First-principles data

Within PBEsol on HSE06 geometries, the (S(O)–W(Hf)) defect complex in monoclinic HfO2 [P21/c] (charge +1, spin 1/2, on the O site with 4 Hf at a mean 2.20 Å, about C1 symmetry, nucleus: W with 6 O at 1.86 to 2.37 Å and 1 S at 2.27 Å, part of the defect and with the most spin) is found to have a Voronoi spin population of the atom of 0.662 electrons.
Within r²SCAN on HSE06 geometries, Ru on Si's site in 3C-SiC [F-43m] (3C polytype, charge +1, spin 1/2, about D2d symmetry, nucleus: C with 4 Si at 1.88 to 1.89 Å, 4.75 Å from the atom with the most spin, mean of 4 alike) is found to have a Voronoi spin population of the atom of 0.009 electrons.